Crystal  Symmetry  Theory  Remark  Result
ZnMo2O7  P21, monoclinic  DFT (r2SCAN)  without LO-TO splitting  highest zone-center phonon 988 cm-1
CuInTeS  Cc, monoclinic  hybrid DFT (HSE06)  -  computed band gap 1.11 eV
Cs2PdC2  P-3m1, trigonal  DFT (r2SCAN)  -  density 4.47 g/cm³; energy above competing phases 2 meV/atom; cohesive energy 4.19 eV/atom
Ba4Tm6O13  Iba2, orthorhombic  DD-r2SCANH  4f levels left out  excess of the least direct gap over the band gap by DD-r2SCANH 0.00 eV
K2NaTiOF5  I4, tetragonal  at 0 K, r2SCAN  -  largest clamped Pockels coefficient r 2.64 pm/V; largest clamped n³r over the permittivity along the field 1.33 pm/V; clamped n³r in the best direction 9.4 pm/V
Ti3C2S  P63/mmc, hexagonal  r2SCAN+rVV10  -  magnetic moment 0.00 μB/atom
In4Se3(101)  Pnnm, orthorhombic  DFT (PBEsol)  -  surface energy 0.36 J/m2
MnPd2Cu5  Pbam, orthorhombic  OFR2  -  largest atomic moment 3.80 μB; magnetisation 0.00 T; size of the spin polarisation at Fermi level 0.00 %; lead of parallel spins over the best other order -46 meV per magnetic atom